Simulation summary

Compound  Space group  Case  Functional  Formation energy ΔE_f with the Fermi level at the center of the bandgap [eV]
monoclinic C15H13F  Cc, No. 9  C vacancy defect (VC), Wyckoff 4a, (x, y, z) = (0.05, 0.09, 0.11), μ_i fixed by the compound's decomposition products  r2SCAN+rVV10 with HSE06 band edges  0.69
orthorhombic BaSi2O5  -  As on the Si site (AsSi), growth conditions most conducive to defect formation  r2SCAN with HSE06 band edges  1.64